When BaCdIn in #12 is calculated with PET-OMat-S (machine-learned potential), the E_form is -0.4 eV atom⁻¹.
When ordered SnS0.25Se0.75 in #12 (uniaxially strained by -0.8% along [001]) is calculated with r2SCAN, the lattice parameter along the a axis is 14.02 angstrom, the unit-cell edge length b is 4.230 angstrom, the length of lattice vector c is 7.246 angstrom, the D_calc is 5.832 g/cm^3, the average nearest-neighbour interatomic distance is 2.952 angstrom and the d_min(Sn–first shell) is 2.929 angstrom.
We ran PET-MAD-S 1.6 (machine-learned potential) on TiIr2 in Cmmm and found that its volume per atom is 15 Å³/atom.
We ran HSE06 on In2NiYb in #63 (uniaxially strained by -1% along [010]) and found that its calculated band gap is 0.0 eV.